Compound	Case	Method	Remark	Length of the Ge–Ge bond [Å]	Ge–Mo(ads) bond length [Å]
Ge(111), with one H on each top Ge atom	surface Ge atom (bonded to 3 Ge, and to Mo of the adsorbate; level with the adsorbate-free surface's top heavy atom) beside the adsorbed product of the step Ge-H* + MoO2Cl2 → Ge-MoO2Cl* + HCl, coverage 0.80 per nm²	r2SCAN+rVV10	the product may have lower forms	2.45	2.57